Simulation summary

ordered Ba₀.₅Sr₀.₅Ca₂Ru₄Si₄ (#99) by r2SCAN => Wulff shape elongation 1, particle flatness (Wulff model) 7.05, relative area of the most exposed facet family in the Wulff construction 79 %, average surface energy of the equilibrium crystal shape 0.51 J/m², formation energy at a particle size of 5 nm -0.577 eV per atom, particle sphericity from the Wulff construction 0.53
Al₂(B₃O₇)(OH) (#62) by r2SCAN (remark: with most of the surface rearranged) => Wulff shape elongation 1.15, particle flatness (Wulff model) 1.54, relative area of the most exposed facet family in the Wulff construction 43 %, average surface energy of the equilibrium crystal shape 0.77 J/m², particle sphericity from the Wulff construction 0.84
MgZr₂N (#166) by r2SCAN => Wulff shape elongation 1, particle flatness (Wulff model) 1.15, average surface energy of the equilibrium crystal shape 1.45 J/m², formation energy at a particle size of 5 nm -0.759 eV per atom, particle sphericity from the Wulff construction 0.92
RbHf₄N₅ (#187) by r2SCAN => Wulff shape elongation 1, relative area of the most exposed facet family in the Wulff construction 72 %, particle sphericity from the Wulff construction 0.62
Ti₆C₅Sb (#160) by r2SCAN => Wulff shape elongation 1, particle flatness (Wulff model) 2.19, relative area of the most exposed facet family in the Wulff construction 53 %, average surface energy of the equilibrium crystal shape 1.16 J/m², formation energy at a particle size of 5 nm -0.768 eV per atom, particle sphericity from the Wulff construction 0.76
Zr₄NbHgCdTlB₈ (#157) by r2SCAN => Wulff shape elongation 1, particle flatness (Wulff model) 5.96, relative area of the most exposed facet family in the Wulff construction 76 %, average surface energy of the equilibrium crystal shape 0.77 J/m², formation energy at a particle size of 5 nm -0.625 eV per atom, particle sphericity from the Wulff construction 0.57
W₂B (#140) by r2SCAN => Wulff shape elongation 1, particle flatness (Wulff model) 1.02, average surface energy of the equilibrium crystal shape 3.33 J/m², formation energy at a particle size of 5 nm 0.053 eV per atom, particle sphericity from the Wulff construction 0.96
Ti₃RuO₈ (#71) by r2SCAN => Wulff shape elongation 1.69, particle flatness (Wulff model) 1.13, relative area of the most exposed facet family in the Wulff construction 36 %, average surface energy of the equilibrium crystal shape 0.95 J/m², formation energy at a particle size of 5 nm -2.659 eV per atom, particle sphericity from the Wulff construction 0.85
Ba₆Ti₄O₁₃(O₂) (#129) by r2SCAN+rVV10 => Wulff shape elongation 1, relative area of the most exposed facet family in the Wulff construction 56 %, average surface energy of the equilibrium crystal shape 0.82 J/m²
Ca₃Ga₃Ge₃O₁₄ (#150) by r2SCAN (remark: with most of the surface rearranged) => Wulff shape elongation 1, particle flatness (Wulff model) 1, relative area of the most exposed facet family in the Wulff construction 79 %, average surface energy of the equilibrium crystal shape 0.76 J/m², formation energy at a particle size of 5 nm -2.203 eV per atom, particle sphericity from the Wulff construction 0.93
ZrTaC₂ (#194) by r2SCAN => Wulff shape elongation 1.17, particle flatness (Wulff model) 1, relative area of the most exposed facet family in the Wulff construction 36 %, average surface energy of the equilibrium crystal shape 2.50 J/m², formation energy at a particle size of 5 nm -0.569 eV per atom, particle sphericity from the Wulff construction 0.95
Ta₃SiC₂ (#194) by r2SCAN => Wulff shape elongation 1.39, particle flatness (Wulff model) 1, relative area of the most exposed facet family in the Wulff construction 48 %, average surface energy of the equilibrium crystal shape 2.00 J/m², formation energy at a particle size of 5 nm -0.372 eV per atom, particle sphericity from the Wulff construction 0.92